HSE06 hybrid DFT gives an O vacancy with added H near the interface of amorphous HfO2 on amorphous SiO2 (5.5 Å into the amorphous HfO2 from interface 1) (remark: one site in one model; a metastable level; the passivant doesn't stay bonded at the defect; this method missed its lab check) a transition level above valence band of amorphous HfO2 (+3/+2) of 4.00 eV and a transition level above valence band of amorphous HfO2 (+2/+1) of 1.87 eV.